Computed values

ZnSiN2 (zinc silicon nitride) (R-3m, rhombohedral) / PBE+D3(BJ) / lowest zone-center optical phonon frequency (negative if imaginary): 118.2 cm⁻¹
monoclinic cesium dihydrogen phosphate (P21/m, monoclinic) / DFT-r2SCAN (remark: doubtful: two programs disagree under PBEsol) / lowest zone-center optical phonon frequency (negative if imaginary): -773.6 cm⁻¹
Cr2Nb3N5 (C2/m, monoclinic) / DFT-PBE / lowest zone-center optical phonon frequency (negative if imaginary): -75.55 cm⁻¹
alpha-bismuth selenide / PET-OMat-S+D3(BJ) (machine-learned potential) / lowest zone-center optical phonon frequency (negative if imaginary): 41.37 cm⁻¹
MoWS3Se (P3m1, trigonal), +2% biaxial strain in the (0001) plane / PBE+D3(BJ) / lowest zone-center optical phonon frequency (negative if imaginary): 29.26 cm⁻¹ / mean high-frequency relative permittivity: 12.88 / direction-averaged n(0): 3.589
NaHTeO4 (P21/c, monoclinic) / MACE-MPA-0+D3(BJ) (machine-learned potential) / lowest zone-center optical phonon frequency (negative if imaginary): 40.20 cm⁻¹
NiIr3Si4 (R3, rhombohedral) / MACE-MPA-0 (machine-learned potential) / lowest zone-center optical phonon frequency (negative if imaginary): 88.42 cm⁻¹
TiSiO4 (titanium orthosilicate) (P-6m2, hexagonal), +3% uniaxial strain along [1-100], other dimensions held / DFT (LDA) / lowest zone-center optical phonon frequency (negative if imaginary): 46.76 cm⁻¹
Bi4PO4Br (C2/m, monoclinic) / DFT-PBEsol / lowest zone-center optical phonon frequency (negative if imaginary): 36.12 cm⁻¹
3C-silicon carbide (F-43m, cubic), +1% biaxial strain in the (111) plane, other dimensions held / PET-OMat-S (machine-learned potential) / lowest zone-center optical phonon frequency (negative if imaginary): 755.5 cm⁻¹
rutile HfO2 (P42/mnm) / DFT-PBEsol / lowest zone-center optical phonon frequency (negative if imaginary): 96.41 cm⁻¹ / mean high-frequency relative permittivity: 4.723 / direction-averaged n(0): 2.173 / signed birefringence (n_ε − n_ω): 0.134 [experiment: HfO2 (phase not stated): electronic permittivity = 4 (refractive index squared), refractive index = 1.95 (infrared)]
demicheleite-(I) (bismuth sulfoiodide) / r²SCAN+D4 / lowest zone-center optical phonon frequency (negative if imaginary): 25.23 cm⁻¹ / mean high-frequency relative permittivity: 8.366 / direction-averaged n(0): 2.892
Cd2Mg2TeSe3 (R3m, rhombohedral), on the lattice of Mg2Zn2TeSe3 / PET-OMat-S (machine-learned potential) / lowest zone-center optical phonon frequency (negative if imaginary): 19.64 cm⁻¹
NbFeCa2O6 (Pmm2, orthorhombic) / PET-OMat-S (machine-learned potential) / lowest zone-center optical phonon frequency (negative if imaginary): 61.82 cm⁻¹
cubic perovskite cesium lead fluoride, -2% biaxial strain in the (001) plane / DFT (LDA) / lowest zone-center optical phonon frequency (negative if imaginary): -112.4 cm⁻¹
2H-aluminum phosphide, +2% biaxial strain in the (0001) plane / DFT-PBEsol / lowest zone-center optical phonon frequency (negative if imaginary): 101.3 cm⁻¹ / mean high-frequency relative permittivity: 8.463 [experiment: unstrained AlP (cubic, F-43m): electronic permittivity = 7.4]
Mo3TiC4 (P3m1, trigonal) / PET-OMat-S (machine-learned potential) / lowest zone-center optical phonon frequency (negative if imaginary): 103.4 cm⁻¹
MgSiSb2 (P3m1, trigonal) / DFT-r2SCAN / lowest zone-center optical phonon frequency (negative if imaginary): 32.17 cm⁻¹
ScInN2 (P3m1) / PET-OMat-S (machine-learned potential) / lowest zone-center optical phonon frequency (negative if imaginary): 121.3 cm⁻¹
NaBiS2 (sodium bismuth sulfide) (R-3m, rhombohedral) / PET-OMat-S (machine-learned potential) / lowest zone-center optical phonon frequency (negative if imaginary): 84.01 cm⁻¹
Be2K2AsSb (P-6m2, hexagonal) / PET-MAD-S 1.6 (machine-learned potential) / lowest zone-center optical phonon frequency (negative if imaginary): 54.08 cm⁻¹
Ba2CaMoO6 (I4/m) / DFT-PBE / lowest zone-center optical phonon frequency (negative if imaginary): 28.03 cm⁻¹ / mean high-frequency relative permittivity: 4.788 / direction-averaged n(0): 2.188 / signed birefringence (n_ε − n_ω): 0.014
AlGa2ScO6 (P-6m2, hexagonal) / MACE-MPA-0 (machine-learned potential) / lowest zone-center optical phonon frequency (negative if imaginary): 77.25 cm⁻¹
AlZr4Ge (P-6m2, hexagonal) / PET-OMAD-S (machine-learned potential) / lowest zone-center optical phonon frequency (negative if imaginary): 100.5 cm⁻¹